Simulation summary

| crystal | system | theory | result |
|---|---|---|---|
| the reactant complex of the gas-phase ligand exchange Hf(N(CH3)2)4 + SiCl4 → Hf(N(CH3)2)3Cl + SiCl3N(CH3)2 | singlet | ωB97X-D3(BJ) | r_Hf–N (bond cleaved in the reaction) 2.33 Å; bond order (Mayer) of the Hf–N bond broken on going from reactants to products 0.41; r_Si–Cl (bond cleaved in the reaction) 2.14 Å; bond order (Mayer) of the Si–Cl bond broken on going from reactants to products 0.94; distance between the Hf and Cl atoms that become bonded in the reaction 2.83 Å; Hf-Cl Mayer bond order (bond formed by the reaction) 0.29 |
| intermediate of the gas-phase silylation Hf(N(CH3)2)4 + SiHCl3 → Hf(N(CH3)2)3(SiCl3) + HN(CH3)2 | singlet, whose only reacting bonds are the old Hf-N and the new H-N, off the path | ωB97X-D3(BJ) | r_Hf–N (bond cleaved in the reaction) 2.43 Å; bond order (Mayer) of the Hf–N bond broken on going from reactants to products 0.36; r_H–Si (bond cleaved in the reaction) 3.00 Å; bond order (Mayer) of the H–Si bond broken on going from reactants to products 0.00; distance between the Hf and Si atoms that become bonded in the reaction 3.80 Å; Hf-Si Mayer bond order (bond formed by the reaction) 0.00 |
| the product complex of the gas-phase ligand exchange Hf(N(CH3)2)4 + SiH2I2 → Hf(N(CH3)2)3I + SiH2IN(CH3)2 | singlet | ωB97X-D3(BJ) | r_Hf–N (bond cleaved in the reaction) 2.43 Å; bond order (Mayer) of the Hf–N bond broken on going from reactants to products 0.37; r_Si–I (bond cleaved in the reaction) 4.36 Å; bond order (Mayer) of the Si–I bond broken on going from reactants to products 0.00; distance between the Hf and I atoms that become bonded in the reaction 2.74 Å; Hf-I Mayer bond order (bond formed by the reaction) 1.12 |
| gas-phase reaction Hf(N(CH3)2)4 + CH3OH → Hf(N(CH3)2)3(CH3O) + HN(CH3)2 | - | ωB97X-D3(BJ) | length of the first reactant's hafnium–nitrogen bond undergoing reaction 2.05 Å; Hf–N Mayer bond order in the first reactant (reacting bond) 1.04; Hirshfeld atomic charge on hafnium in reactant 1 0.70 e; d(H–O) of the reacting bond in the second reactant 0.96 Å; Mayer bond order of the second reactant's reacting hydrogen–oxygen bond 0.98 |